r2SCAN meta-GGA run on Na7Sr8Mn8CuH48 [Imm2, no. 44] finished: calculated E_g = 0.66 eV